Computed values

MgCu2O4 (space group I41/a), at 6 GPa | revPBE+D3(BJ) | me* 2.06 m_e
ordered Hf0.25Zr0.75O2 (space group Pmmm, no. 47) | MACE-MPA-0+D3(BJ) (machine-learned potential) | energy relative to the Immm ordering 1.435 meV/atom
BiSbTe (space group P3m1, no. 156), +4.5% strain along the [1-100] axis, no transverse cell relaxation | PBEsol (remark: doubtful) | strain-induced change in total energy 13.56 meV/atom
W3S4Se2, two-dimensional crystal, both in-plane lattice constants changed by +2.4% | r2SCAN | me* 0.28 m_e
CsKTeCl6 (space group F-43m) | PET-MAD-S 1.6 (machine-learned potential) (remark: without LO-TO splitting) | highest-frequency Γ mode without LO–TO splitting 287 cm⁻¹
K6CdTe4 (potassium cadmium telluride) (space group P6_3mc, no. 186) | PBE | heat of formation -0.98 eV atom⁻¹
CuSn3O4 (copper tin oxide) (space group P4mm, no. 99), 1.5 GPa | r2SCAN+rVV10 | (V − V0)/V0 -3.944 %
ordered ZnSn0.5Ge0.5O3 (space group R3, no. 146), (0001)-plane biaxial strain: -1% | rigid-ion Morse (force field) | cell volume per atom 10.3 Å^3/atom